Simulation summary

tin silicide (SnSi7) (P3m1); rSCAN; density of states N(E) averaged over approximately EF ± 0.2 eV 0.056 states/eV per atom
hafnium tantalum niobium nitride (HfTaNbN3) (Imm2); PBEsol; density of states N(E) averaged over approximately EF ± 0.2 eV 0.326 states/eV per atom
Cd3B2Ge3C2 (P-6m2), at 3 GPa; PBEsol+D3(BJ); density of states N(E) averaged over approximately EF ± 0.2 eV 0.329 states/eV per atom
barium calcium niobium oxide (BaCaNb2O6) (P4/mmm); revPBE (remark: doubtful); density of states N(E) averaged over approximately EF ± 0.2 eV 0.265 states/eV per atom
PbGe2C (P3m1), -3% (0001) biaxial strain, out-of-plane dimension fixed; rev-vdW-DF2; density of states N(E) averaged over approximately EF ± 0.2 eV 0.433 states/eV per atom; average Fermi velocity 5.839 10⁵ m/s; mean in-plane normal stress in the tension-positive convention -7.492 GPa
NiAs-type molybdenum mononitride (P63/mmc); r2SCAN; density of states N(E) averaged over approximately EF ± 0.2 eV 0.441 states/eV per atom
CoCu intermetallic (P2/m); vdW-DF-C09; density of states N(E) averaged over approximately EF ± 0.2 eV 0.899 states/eV per atom; degree of spin polarisation around EF -60.39 %; largest atomic spin magnetic moment 1.476 Bohr magnetons
RuCoPdSi6 (Imm2); LAK; density of states N(E) averaged over approximately EF ± 0.2 eV 0.186 states/eV per atom